Simulation summary

When BiGa2Sr (space group P4/mmm, No. 123) (cell parameters taken from SrSn2Bi) is calculated with WC, the calculated band-gap energy is 0.00 eV.
When HgCu2SiSeTe3 (space group Cm, No. 8) (-3.6% strain along [100], no Poisson relaxation) is calculated with r²SCAN (remark: without LO-TO splitting), the highest optical phonon frequency at Γ is 387 cm-1.